Calculated properties

- aqueous [Sn(C2HO4)(H2O)3]⁺, roughly square pyramidal, singlet, ligand bound by 2 carboxyl O, protonated at carboxyl O; ligand, in any protonation state: oxalate: B3LYP-D4/C-PCM with 12 explicit outer waters average Sn–O(carboxyl) bond length 2.356 Å, Sn–water bond distance (avg.) 2.464 Å, n_HB donated to outer-shell waters 7, H-bond count with outer waters (solute as acceptor) 5